First-principles data

According to ωB97M-V/SMD//B3LYP-D4, the aqueous cleavage of the Hf-O bond of Hf(OH)3-OZr(OH)3 (a cluster model of doped or mixed HfO2) by acid hydrolysis with H3O⁺ (hydrolysis in 1 M etchant with 3 extra explicit solvent waters) (remark: this method missed its lab check; includes the metal's uptake of water; the metal may hold too few waters; forms with a further bridge, which can be much lower, were left out) has a Gibbs energy of the reactant complex relative to the separated reactants (25 °C) of -130.2 kJ/mol and a Gibbs energy of the transition state relative to the separated reactants (Hf-O breaks, 25 °C) of -62.4 kJ/mol.
At the r²SCAN-D4/SMD//B3LYP-D4 level, silicon nitride Si-N scission by HF2⁻ with NH4⁺ (aqueous, cluster model Si(OH)F2-NHSiH3) (3 extra explicit H2O, [preassociated etchant] = 1 M, associative mechanism) (remark: this method missed its lab check) shows a Gibbs energy of the reactant complex relative to the separated reactants (25 °C) of 6.3 kJ/mol, a Gibbs energy of the first transition state relative to the separated reactants (Si-F forms, 25 °C) of 26.6 kJ/mol, a Gibbs energy of the first intermediate relative to the separated reactants (adduct, 25 °C) of -2.1 kJ/mol, a Gibbs energy of the second transition state relative to the separated reactants (2 H transfers, 25 °C) of 3.8 kJ/mol, a Gibbs energy of the second intermediate relative to the separated reactants (adduct, 25 °C) of -13.9 kJ/mol and a Gibbs energy of the third transition state relative to the separated reactants (Si-O forms, 25 °C) of 11.8 kJ/mol.
According to ωB97M-V/C-PCM//B3LYP-D4, the aqueous ScCl2(H2O)-OSc(OH)2(H2O) + H3PO4 reaction (Sc–O cleavage, Sc2O3 cluster model) (plus 3 explicit H2O, etchant conc. 1 M, route beginning with attachment of the incoming group to the metal) (remark: this method missed its lab check; includes the metal's uptake of water; the metal may hold too few waters; forms with a further bridge, which can be much lower, were left out) has a Gibbs energy of the reactant complex relative to the separated reactants (25 °C) of -124.6 kJ/mol, a Gibbs energy of the first transition state relative to the separated reactants (Sc-O forms, 25 °C) of -122.2 kJ/mol, a Gibbs energy of the first intermediate relative to the separated reactants (with the bond whole and a new group other than water on the metal, 25 °C) of -192.9 kJ/mol, a Gibbs energy of the second intermediate relative to the separated reactants (with the bond whole and a new group other than water on the metal, 25 °C) of -137.5 kJ/mol, a Gibbs energy of the third transition state relative to the separated reactants (Sc-O breaks, 25 °C) of -142.1 kJ/mol and a Gibbs energy of the product complex relative to the separated reactants (25 °C) of -171.9 kJ/mol.
According to PBE0-D3(BJ)/SMD//B3LYP-D4, the aqueous Si(OSiH3)3-OH + NH3 reaction (Si–O cleavage, SiO2 cluster model) (1 M etchant, 3 more waters treated explicitly, associative channel) (remark: this method missed its lab check) has a Gibbs energy of the reactant complex relative to the separated reactants (25 °C) of 15.8 kJ/mol, a Gibbs energy of the second transition state relative to the separated reactants (2 H transfers, 25 °C) of 123.5 kJ/mol, a Gibbs energy of the second intermediate relative to the separated reactants (adduct, 25 °C) of 125.5 kJ/mol and a Gibbs energy of the third transition state relative to the separated reactants (H transfer, 25 °C) of 127.9 kJ/mol.
At the PBE0-D3(BJ)/SMD//B3LYP-D4 level, the reaction of the OH⁻ anion with SiH2(GeH3)–GeH3 (model compound for SiGe) that cleaves the Si–Ge linkage in water (1 M etchant, 6 more waters treated explicitly, associative channel) (remark: this method missed its lab check) shows a Gibbs energy of the reactant complex relative to the separated reactants (25 °C) of 25.7 kJ/mol, a Gibbs energy of the first transition state relative to the separated reactants (Si-O forms, 25 °C) of 53.1 kJ/mol, a Gibbs energy of the first intermediate relative to the separated reactants (adduct, 25 °C) of 27.3 kJ/mol, a Gibbs energy of the second transition state relative to the separated reactants (Si-Ge breaks, 25 °C) of 57.2 kJ/mol, a Gibbs energy of the second intermediate relative to the separated reactants (with the bond broken and a new group on the center, 25 °C) of 20.9 kJ/mol and a Gibbs energy of the third transition state relative to the separated reactants (H transfer, 25 °C) of 25.4 kJ/mol.
At the r²SCAN-D4/SMD//B3LYP-D4 level, Sn-N cleavage by aqueous OH⁻ etchant on surface-oxidized Sn nitride (surface cluster model SnF3-NHSn(OH)3) (hydrolysis in 1 M etchant with 3 extra explicit solvent waters) (remark: this method missed its lab check; includes the metal's uptake of water; the metal may hold too few waters; forms with a further bridge, which can be much lower, were left out) shows a Gibbs energy of the reactant complex relative to the separated reactants (25 °C) of -265.4 kJ/mol and a Gibbs energy of the product complex relative to the separated reactants (25 °C) of -259.8 kJ/mol.
According to ωB97M-V/C-PCM//B3LYP-D4, the Si-Ge hydrolysis step in acidic wet etching of SiGe (modeled by the SiH(GeH3)(OH)-GeH3 cluster) with aqueous H3O⁺ (3 extra explicit H2O, [etchant] = 1 M, direct route, no adduct) (remark: this method missed its lab check; probably too high, as the hydronium must stay beside the bond) has a Gibbs energy of the reactant complex relative to the separated reactants (25 °C) of 39.0 kJ/mol, a Gibbs energy of the first transition state relative to the separated reactants (Si-O forms, Si-Ge breaks and H transfer, 25 °C) of 162.0 kJ/mol, a Gibbs energy of the intermediate relative to the separated reactants (with the bond broken and a new group on the center, 25 °C) of 136.3 kJ/mol and a Gibbs energy of the product complex relative to the separated reactants (25 °C) of -22.1 kJ/mol.
At the ωB97M-V/C-PCM//B3LYP-D4 level, the aqueous cleavage of the Si-O bond of Si(OH)2-O in the ring Si(OH)2O(SiH2O)2 (a cluster model of strained SiO2) by HF2⁻ with NH4⁺ (3 further explicit waters, etchant at 1 mol/L, its parts already together, associative path) (remark: this method missed its lab check) shows a Gibbs energy of the reactant complex relative to the separated reactants (25 °C) of 10.6 kJ/mol, a Gibbs energy of the first transition state relative to the separated reactants (Si-F forms and H transfer, 25 °C) of 45.4 kJ/mol, a Gibbs energy of the intermediate relative to the separated reactants (adduct, 25 °C) of 27.6 kJ/mol, a Gibbs energy of the second transition state relative to the separated reactants (Si-O breaks and 2 H transfers, 25 °C) of 59.8 kJ/mol and a Gibbs energy of the product complex relative to the separated reactants (25 °C) of -0.7 kJ/mol.
At the ωB97M-V/SMD//B3LYP-D4 level, the aqueous cleavage of the Ge-Ge bond of Ge(OH)-Ge at a corner of a ten-atom cage cut from germanium and capped with H, as on a (111) face (a cluster model of germanium) by HF (1 M etchant, 3 more waters treated explicitly, associative channel) (remark: this method missed its lab check) shows a Gibbs energy of the reactant complex relative to the separated reactants (25 °C) of 15.1 kJ/mol, a Gibbs energy of the first transition state relative to the separated reactants (Ge-F forms, 25 °C) of 98.7 kJ/mol, a Gibbs energy of the first intermediate relative to the separated reactants (adduct, 25 °C) of 89.9 kJ/mol, a Gibbs energy of the second intermediate relative to the separated reactants (with the bond broken and a new group on the center, 25 °C) of 125.9 kJ/mol, a Gibbs energy of the third transition state relative to the separated reactants (H transfer, 25 °C) of 128.8 kJ/mol and a Gibbs energy of the product complex relative to the separated reactants (25 °C) of 10.1 kJ/mol.
At the r²SCAN-D4/SMD//B3LYP-D4 level, the aqueous cleavage of the Si-N bond of Si(NH2)F2-N(SiH3)2 (a cluster model of silicon nitride) by HO2⁻ (keeping its O-O bond) (3 further explicit waters, etchant at 1 mol/L, associative path) (remark: this method missed its lab check) shows a Gibbs energy of the reactant complex relative to the separated reactants (25 °C) of 20.5 kJ/mol, a Gibbs energy of the first intermediate relative to the separated reactants (adduct, 25 °C) of -34.8 kJ/mol, a Gibbs energy of the second transition state relative to the separated reactants (2 H transfers, 25 °C) of -15.4 kJ/mol, a Gibbs energy of the second intermediate relative to the separated reactants (adduct, 25 °C) of -18.8 kJ/mol, a Gibbs energy of the third intermediate relative to the separated reactants (adduct, 25 °C) of -10.6 kJ/mol and a Gibbs energy of the fourth intermediate relative to the separated reactants (adduct, 25 °C) of -63.4 kJ/mol.
At the ωB97M-V/SMD//B3LYP-D4 level, the aqueous cleavage of the Si-N bond of Si(OH)3-NHSiH3 (a cluster model of silicon nitride) by HF2⁻ (6 further explicit waters, etchant at 1 mol/L, associative path) (remark: this method missed its lab check) shows a Gibbs energy of the reactant complex relative to the separated reactants (25 °C) of 18.3 kJ/mol, a Gibbs energy of the first transition state relative to the separated reactants (Si-F forms, 25 °C) of 54.4 kJ/mol, a Gibbs energy of the intermediate relative to the separated reactants (adduct, 25 °C) of 1.6 kJ/mol, a Gibbs energy of the second transition state relative to the separated reactants (Si-N breaks, 25 °C) of 3.3 kJ/mol and a Gibbs energy of the product complex relative to the separated reactants (25 °C) of -23.7 kJ/mol.
According to PBE0-D3(BJ)/SMD//B3LYP-D4, Si–O bond cleavage in SiF3-OHf(OH)3 (hafnium silicate cluster model) by OH⁻ in aqueous solution (1 M etchant, 3 more waters treated explicitly, associative channel) (remark: this method missed its lab check; includes the metal's uptake of water; the metal may hold too few waters; forms with a further bridge, which can be much lower, were left out) has a Gibbs energy of the reactant complex relative to the separated reactants (25 °C) of -71.1 kJ/mol, a Gibbs energy of the first transition state relative to the separated reactants (Si-O forms and H transfer, 25 °C) of -49.4 kJ/mol, a Gibbs energy of the first intermediate relative to the separated reactants (adduct, 25 °C) of -83.8 kJ/mol, a Gibbs energy of the second transition state relative to the separated reactants (2 H transfers, 25 °C) of -46.3 kJ/mol, a Gibbs energy of the second intermediate relative to the separated reactants (adduct, 25 °C) of -66.1 kJ/mol and a Gibbs energy of the third transition state relative to the separated reactants (Si-O forms and H transfer, 25 °C) of -43.2 kJ/mol.
According to PBE0-D3(BJ)/SMD//B3LYP-D4, the cleavage of the Sc–O bond by H2O2 (O–O bond retained) in water for the ScF2(H2O)-OSc(OH)2(H2O) cluster model of Sc2O3 (plus 3 explicit H2O, etchant conc. 1 M, route beginning with attachment of the incoming group to the metal) (remark: this method missed its lab check; includes the metal's uptake of water; the metal may hold too few waters; forms with a further bridge, which can be much lower, were left out) has a Gibbs energy of the reactant complex relative to the separated reactants (25 °C) of -61.5 kJ/mol, a Gibbs energy of the first transition state relative to the separated reactants (Sc-O forms, 25 °C) of -34.4 kJ/mol, a Gibbs energy of the first intermediate relative to the separated reactants (with the bond whole and a new group other than water on the metal, 25 °C) of -63.0 kJ/mol, a Gibbs energy of the second intermediate relative to the separated reactants (with the bond whole and a new group other than water on the metal, 25 °C) of -74.8 kJ/mol, a Gibbs energy of the third intermediate relative to the separated reactants (with the bond whole and a new group other than water on the metal, 25 °C) of -73.9 kJ/mol and a Gibbs energy of the fourth transition state relative to the separated reactants (Sc-O breaks, 25 °C) of -38.3 kJ/mol.
According to LC-ωPBE-D3(BJ)/SMD//B3LYP-D4, Si nitride Si-N scission by HF (Si(OH)3-NHSiH3 cluster, aqueous phase) (no extra explicit H2O, [etchant] = 1 M, associative mechanism) (remark: this method missed its lab check) has a Gibbs energy of the reactant complex relative to the separated reactants (25 °C) of 5.1 kJ/mol, a Gibbs energy of the first transition state relative to the separated reactants (Si-F forms and H transfer, 25 °C) of 49.3 kJ/mol, a Gibbs energy of the intermediate relative to the separated reactants (adduct, 25 °C) of -40.3 kJ/mol, a Gibbs energy of the second transition state relative to the separated reactants (Si-N breaks, 25 °C) of -24.1 kJ/mol and a Gibbs energy of the product complex relative to the separated reactants (25 °C) of -55.0 kJ/mol.
According to PBE0-D3(BJ)/SMD//B3LYP-D4, the breaking of the Si-C bond by H2O attack on Si(OH)3-CH3 (a molecular model of low-k organosilicate) in aqueous media (6 further explicit H2O molecules, in water alone, dissociative path) (remark: this method missed its lab check) has a Gibbs energy of the reactant complex relative to the separated reactants (25 °C) of 3.4 kJ/mol, a Gibbs energy of the first transition state relative to the separated reactants (Si-C breaks and 3 H transfers, 25 °C) of 181.3 kJ/mol, a Gibbs energy of the intermediate relative to the separated reactants (with the bond broken and nothing in its place, 25 °C) of 110.3 kJ/mol and a Gibbs energy of the product complex relative to the separated reactants (25 °C) of -74.3 kJ/mol.
At the ωB97M-V/C-PCM//B3LYP-D4 level, HF2⁻ attack on the Si-O bond of the cluster Si(OH)3-OC(O)CH3 representing deposited SiO2, aqueous phase (1 M etchant, 3 more waters treated explicitly, associative channel) (remark: this method missed its lab check) shows a Gibbs energy of the reactant complex relative to the separated reactants (25 °C) of 5.7 kJ/mol, a Gibbs energy of the first transition state relative to the separated reactants (Si-F forms and H transfer, 25 °C) of 28.0 kJ/mol, a Gibbs energy of the intermediate relative to the separated reactants (adduct, 25 °C) of 0.4 kJ/mol, a Gibbs energy of the second transition state relative to the separated reactants (Si-O breaks and H transfer, 25 °C) of 8.8 kJ/mol and a Gibbs energy of the product complex relative to the separated reactants (25 °C) of -16.3 kJ/mol.
According to LC-ωPBE-D3(BJ)/SMD//B3LYP-D4, the aqueous WO2(OH)-OWO2OH + HBr reaction (W–O cleavage, WO3 cluster model) (route starting with metal binding of the new group, in 1 M pre-associated etchant with 3 extra explicit solvent waters) (remark: this method missed its lab check; includes the metal's uptake of water; the metal may hold too few waters; forms with a further bridge, which can be much lower, were left out) has a Gibbs energy of the reactant complex relative to the separated reactants (25 °C) of -22.1 kJ/mol, a Gibbs energy of the first transition state relative to the separated reactants (W-Br forms, 25 °C) of -14.8 kJ/mol, a Gibbs energy of the first intermediate relative to the separated reactants (with the bond whole and a new group other than water on the metal, 25 °C) of -40.1 kJ/mol, a Gibbs energy of the second transition state relative to the separated reactants (2 H transfers, 25 °C) of 17.4 kJ/mol, a Gibbs energy of the second intermediate relative to the separated reactants (with the bond whole and a new group other than water on the metal, 25 °C) of -20.4 kJ/mol and a Gibbs energy of the third transition state relative to the separated reactants (W-O breaks, 25 °C) of 12.5 kJ/mol.
At the PBE0-D3(BJ)/SMD//B3LYP-D4 level, the wet-etch step in which aqueous F⁻ together with NH4⁺ breaks the Si-O bond of Si(OSiH3)(OH)2-OH (cluster model for SiO2) (3 extra explicit H2O, [preassociated etchant] = 1 M, associative mechanism) (remark: this method missed its lab check) shows a Gibbs energy of the reactant complex relative to the separated reactants (25 °C) of 4.9 kJ/mol, a Gibbs energy of the first transition state relative to the separated reactants (Si-F forms, 25 °C) of 42.7 kJ/mol, a Gibbs energy of the first intermediate relative to the separated reactants (adduct, 25 °C) of 24.4 kJ/mol, a Gibbs energy of the second transition state relative to the separated reactants (2 H transfers, 25 °C) of 47.2 kJ/mol, a Gibbs energy of the second intermediate relative to the separated reactants (adduct, 25 °C) of 48.9 kJ/mol and a Gibbs energy of the third transition state relative to the separated reactants (Si-O breaks and H transfer, 25 °C) of 56.8 kJ/mol.
At the r²SCAN-D4/SMD//B3LYP-D4 level, the aqueous cleavage of the Si-Ge bond of SiH(GeH3)2-GeH3 (a cluster model of SiGe) by acid hydrolysis with H3O⁺ (3 further explicit waters, etchant at 1 mol/L, direct path with no adduct) (remark: this method missed its lab check; probably too high, as the hydronium must stay beside the bond) shows a Gibbs energy of the reactant complex relative to the separated reactants (25 °C) of 35.3 kJ/mol, a Gibbs energy of the transition state relative to the separated reactants (Si-O forms, Si-Ge breaks and 2 H transfers, 25 °C) of 165.8 kJ/mol and a Gibbs energy of the product complex relative to the separated reactants (25 °C) of 4.3 kJ/mol.
According to ωB97M-V/C-PCM//B3LYP-D4, the wet-etch step in which HF and H3O⁺ in water jointly break the Ga-O bond of the Ga2O3 cluster model GaF2(H2O)-OGa(OH)2(H2O) (route starting with metal binding of the new group, in 1 M pre-associated etchant with 3 extra explicit solvent waters) (remark: this method missed its lab check; includes the metal's uptake of water; the metal may hold too few waters; forms with a further bridge, which can be much lower, were left out) has a Gibbs energy of the reactant complex relative to the separated reactants (25 °C) of -76.7 kJ/mol, a Gibbs energy of the first transition state relative to the separated reactants (Ga-F forms and H transfer, 25 °C) of -59.1 kJ/mol, a Gibbs energy of the first intermediate relative to the separated reactants (with the bond whole and a new group other than water on the metal, 25 °C) of -93.0 kJ/mol, a Gibbs energy of the second transition state relative to the separated reactants (H transfer, 25 °C) of -30.1 kJ/mol, a Gibbs energy of the second intermediate relative to the separated reactants (with the bond whole and a new group other than water on the metal, 25 °C) of -41.2 kJ/mol and a Gibbs energy of the third transition state relative to the separated reactants (Ga-O breaks and H transfer, 25 °C) of -33.2 kJ/mol.
At the PBE0-D3(BJ)/SMD//B3LYP-D4 level, the reaction of the HF2⁻ anion with TaO(OH)2–OTaO(OH)2 (model compound for Ta2O5) that cleaves the Ta–O linkage in water (plus 2 explicit H2O, etchant conc. 1 M, route beginning with attachment of the incoming group to the metal) (remark: this method missed its lab check; includes the metal's uptake of water; the metal may hold too few waters; forms with a further bridge, which can be much lower, were left out) shows a Gibbs energy of the reactant complex relative to the separated reactants (25 °C) of -34.5 kJ/mol, a Gibbs energy of the first intermediate relative to the separated reactants (with the bond whole and a new group other than water on the metal, 25 °C) of -81.6 kJ/mol, a Gibbs energy of the second transition state relative to the separated reactants (Ta-F forms, 25 °C) of -71.4 kJ/mol, a Gibbs energy of the second intermediate relative to the separated reactants (with the bond whole and a new group other than water on the metal, 25 °C) of -121.7 kJ/mol, a Gibbs energy of the third transition state relative to the separated reactants (Ta-O breaks, 25 °C) of -57.9 kJ/mol and a Gibbs energy of the product complex relative to the separated reactants (25 °C) of -83.9 kJ/mol.
According to PBE0-D3(BJ)/SMD//B3LYP-D4, the hydrolysis of the Ge-Ge bond in Ge(GeH3)(OH)2-GeH3 (a cluster model of germanium) in aqueous solution (in neat water with 6 additional explicit waters, direct route without adduct formation) (remark: this method missed its lab check) has a Gibbs energy of the reactant complex relative to the separated reactants (25 °C) of 3.5 kJ/mol, a Gibbs energy of the first transition state relative to the separated reactants (Ge-O forms, Ge-Ge breaks and H transfer, 25 °C) of 122.9 kJ/mol, a Gibbs energy of the intermediate relative to the separated reactants (with the bond broken and a new group on the center, 25 °C) of 116.9 kJ/mol and a Gibbs energy of the product complex relative to the separated reactants (25 °C) of 11.9 kJ/mol.
At the r²SCAN-D4/SMD//B3LYP-D4 level, the aqueous Hf(OH)F2-OHf(OH)3 + F⁻ reaction (Hf–O cleavage, HfO2 cluster model) (plus 3 explicit H2O, etchant conc. 1 M, route beginning with attachment of the incoming group to the metal) (remark: this method missed its lab check; includes the metal's uptake of water; the metal may hold too few waters; forms with a further bridge, which can be much lower, were left out) shows a Gibbs energy of the reactant complex relative to the separated reactants (25 °C) of -83.9 kJ/mol, a Gibbs energy of the first transition state relative to the separated reactants (Hf-F forms, 25 °C) of -71.6 kJ/mol, a Gibbs energy of the intermediate relative to the separated reactants (with the bond whole and a new group other than water on the metal, 25 °C) of -154.3 kJ/mol, a Gibbs energy of the second transition state relative to the separated reactants (Hf-O breaks, 25 °C) of -86.2 kJ/mol and a Gibbs energy of the product complex relative to the separated reactants (25 °C) of -108.9 kJ/mol.
According to PBE0-D3(BJ)/SMD//B3LYP-D4, the reaction of the OH⁻ anion with InCl2(H2O)–NHIn(OH)2(H2O) (model compound for InN) that cleaves the In–N linkage in water (hydrolysis in 1 M etchant with 3 extra explicit solvent waters) (remark: this method missed its lab check; includes the metal's uptake of water; the metal may hold too few waters; forms with a further bridge, which can be much lower, were left out) has a Gibbs energy of the reactant complex relative to the separated reactants (25 °C) of -42.0 kJ/mol, a Gibbs energy of the transition state relative to the separated reactants (In-N breaks, 25 °C) of 12.8 kJ/mol and a Gibbs energy of the product complex relative to the separated reactants (25 °C) of -50.4 kJ/mol.
According to PBE0-D3(BJ)/SMD//B3LYP-D4, aqueous Si–N hydrolysis of the SiF3-NHSi(OH)3 cluster model of SiN_x with water as the attacking species (pure water, 3 explicit water molecules added, via the associative pathway) (remark: this method missed its lab check) has a Gibbs energy of the reactant complex relative to the separated reactants (25 °C) of 1.0 kJ/mol, a Gibbs energy of the first transition state relative to the separated reactants (Si-O forms, 25 °C) of 16.7 kJ/mol, a Gibbs energy of the first intermediate relative to the separated reactants (adduct, 25 °C) of 1.9 kJ/mol, a Gibbs energy of the second intermediate relative to the separated reactants (adduct, 25 °C) of 7.1 kJ/mol, a Gibbs energy of the third transition state relative to the separated reactants (H transfer, 25 °C) of 9.9 kJ/mol and a Gibbs energy of the third intermediate relative to the separated reactants (adduct, 25 °C) of -19.8 kJ/mol.
According to ωB97M-V/C-PCM//B3LYP-D4, aqueous B–O bond breaking by the OH⁻ ion in borosilicate glass modeled as the cluster [BF3-OSiH3]⁻ (3 extra explicit H2O, [etchant] = 1 M, direct route, no adduct) (remark: this method missed its lab check; continuum solvation is poor at so high a charge) has a Gibbs energy of the reactant complex relative to the separated reactants (25 °C) of 36.8 kJ/mol, a Gibbs energy of the transition state relative to the separated reactants (B-O forms, B-O breaks and H transfer, 25 °C) of 201.7 kJ/mol and a Gibbs energy of the product complex relative to the separated reactants (25 °C) of 4.4 kJ/mol.
According to ωB97M-V/SMD//B3LYP-D4, the Si-C bond-breaking step in the aqueous etch of Si(OH)2F-CH3 (cluster model of an organosilicate low-k dielectric) by water aided by ethylenediamine (1 M etchant, 3 more waters treated explicitly, associative channel) (remark: this method missed its lab check) has a Gibbs energy of the reactant complex relative to the separated reactants (25 °C) of 2.6 kJ/mol, a Gibbs energy of the first transition state relative to the separated reactants (Si-O forms and 2 H transfers, 25 °C) of 48.0 kJ/mol, a Gibbs energy of the intermediate relative to the separated reactants (adduct, 25 °C) of 27.4 kJ/mol, a Gibbs energy of the second transition state relative to the separated reactants (Si-C breaks and 2 H transfers, 25 °C) of 132.0 kJ/mol and a Gibbs energy of the product complex relative to the separated reactants (25 °C) of -89.8 kJ/mol.
According to LC-ωPBE-D3(BJ)/SMD//B3LYP-D4, the aqueous ScCl2(H2O)-NHSc(OH)2(H2O) + HF reaction (Sc–N cleavage, ScN cluster model) (plus 3 explicit H2O, etchant conc. 1 M, route beginning with attachment of the incoming group to the metal) (remark: this method missed its lab check; includes the metal's uptake of water; the metal may hold too few waters; forms with a further bridge, which can be much lower, were left out) has a Gibbs energy of the reactant complex relative to the separated reactants (25 °C) of -98.2 kJ/mol, a Gibbs energy of the first transition state relative to the separated reactants (Sc-F forms, 25 °C) of -70.0 kJ/mol, a Gibbs energy of the intermediate relative to the separated reactants (with the bond whole and a new group other than water on the metal, 25 °C) of -139.9 kJ/mol, a Gibbs energy of the second transition state relative to the separated reactants (Sc-N breaks and 2 H transfers, 25 °C) of -76.3 kJ/mol and a Gibbs energy of the product complex relative to the separated reactants (25 °C) of -190.5 kJ/mol.
According to PBE0-D3(BJ)/SMD//B3LYP-D4, the aqueous cleavage of the Si-N bond of SiF3-N(SiH3)2 (a cluster model of silicon nitride) by F⁻ (4 further explicit waters, etchant at 1 mol/L, associative path) (remark: this method missed its lab check) has a Gibbs energy of the reactant complex relative to the separated reactants (25 °C) of 35.9 kJ/mol, a Gibbs energy of the first intermediate relative to the separated reactants (adduct, 25 °C) of -26.2 kJ/mol, a Gibbs energy of the second transition state relative to the separated reactants (Si-O forms, 25 °C) of 0.8 kJ/mol, a Gibbs energy of the second intermediate relative to the separated reactants (adduct, 25 °C) of -11.1 kJ/mol, a Gibbs energy of the third transition state relative to the separated reactants (3 H transfers, 25 °C) of 23.6 kJ/mol and a Gibbs energy of the third intermediate relative to the separated reactants (adduct, 25 °C) of -25.6 kJ/mol.
According to LC-ωPBE-D3(BJ)/SMD//B3LYP-D4, the aqueous Ge(SiH3)(OH)2-SiH3 + HF reaction (Ge–Si cleavage, SiGe cluster model) (no extra explicit waters, [etchant] = 1 mol/L, direct path with no adduct formed) (remark: this method missed its lab check) has a Gibbs energy of the reactant complex relative to the separated reactants (25 °C) of -2.6 kJ/mol, a Gibbs energy of the transition state relative to the separated reactants (Ge-F forms, Ge-Si breaks and H transfer, 25 °C) of 180.0 kJ/mol and a Gibbs energy of the product complex relative to the separated reactants (25 °C) of -41.2 kJ/mol.
At the r²SCAN-D4/SMD//B3LYP-D4 level, the wet-etch step in which aqueous HF2⁻ breaks the Si-H bond of the silicon model cluster Si(SiH3)3-H (1 explicit waters beyond the reactants, c(etchant) = 1 mol/L, associative) (remark: this method missed its lab check; with so few waters the separated reactants lie too high, so the etchant seems too reactive) shows a Gibbs energy of the reactant complex relative to the separated reactants (25 °C) of 31.6 kJ/mol, a Gibbs energy of the first transition state relative to the separated reactants (Si-F forms, 25 °C) of 68.9 kJ/mol, a Gibbs energy of the intermediate relative to the separated reactants (adduct, 25 °C) of 64.2 kJ/mol and a Gibbs energy of the product complex relative to the separated reactants (25 °C) of -29.6 kJ/mol.
According to ωB97M-V/SMD//B3LYP-D4, aqueous scission of the Si-Si bond in SiF2-Si by HF together with H3O⁺ on the edge of a 10-atom silicon cage terminated with H, a cluster model of Si (100) (3 extra explicit H2O, [preassociated etchant] = 1 M, associative mechanism) (remark: this method missed its lab check) has a Gibbs energy of the reactant complex relative to the separated reactants (25 °C) of 35.9 kJ/mol, a Gibbs energy of the first transition state relative to the separated reactants (Si-F forms and H transfer, 25 °C) of 46.7 kJ/mol, a Gibbs energy of the first intermediate relative to the separated reactants (adduct, 25 °C) of 43.5 kJ/mol, a Gibbs energy of the second intermediate relative to the separated reactants (with the bond broken and a new group on the center, 25 °C) of 86.8 kJ/mol, a Gibbs energy of the third transition state relative to the separated reactants (2 H transfers, 25 °C) of 93.1 kJ/mol and a Gibbs energy of the product complex relative to the separated reactants (25 °C) of -86.0 kJ/mol.